tetragonal LaC2 [I4/mmm], +2.4% biaxial strain in the (001) plane by GGA-PBEsol => resistivity times mean free path, ρλ (in the basal plane) 15.08 10⁻¹⁶ Ω m², resistivity times mean free path, ρλ (along c) 9.620 10⁻¹⁶ Ω m², energy relative to the unstrained cell 12.44 meV/atom, mean in-plane stress, positive in tension 4.764 GPa
RhRu [P-3m1, No. 164] by GGA-PBEsol => resistivity times mean free path, ρλ (in the basal plane) 4.437 10⁻¹⁶ Ω m², resistivity times mean free path, ρλ (along c) 6.531 10⁻¹⁶ Ω m²
cubic lutetium dihydride, under biaxial strain of +2.25% in the (001) plane by r²SCAN => resistivity times mean free path, ρλ (in the basal plane) 13.91 10⁻¹⁶ Ω m², resistivity times mean free path, ρλ (along c) 14.68 10⁻¹⁶ Ω m², energy relative to the unstrained cell 5.598 meV/atom, mean in-plane stress, positive in tension 3.703 GPa
hcp Mg [P63/mmc] by GGA-PBEsol => resistivity times mean free path, ρλ (in the basal plane) 9.836 10⁻¹⁶ Ω m², resistivity times mean free path, ρλ (along c) 9.298 10⁻¹⁶ Ω m²